Computed values

According to transition-state theory on r2SCAN+rVV10, the reaction O-H* + MoOF4 → O-MoOF3* + HF at a full inhibitor layer of bis(dimethylamino)dimethylsilane (bound by SiMe2(NMe2)2 + H* → SiC4H12N* + C2H7N; 2.1 per nm²) on a-SiO2 (4.1 OH/nm²) (A = 1.45 nm², P = 10 Pa) (remark: not checked against measurements; one patch of a glass that a learned potential made; the slab has a lower form; with estimated vibrations) has a Arrhenius activation energy of the reaction from the adsorbed state (400 °C) of 1.19 eV, a log10 of the prefactor of the reaction from the adsorbed state in s⁻¹ (400 °C) of 13.2, a log10 of the rate constant of the reaction from the adsorbed state in s⁻¹ (400 °C) of 4.3, a log10 of the reverse rate constant in s⁻¹ (400 °C) of 11.1 and a log10 of the reaction probability per collision (400 °C) of -5.6.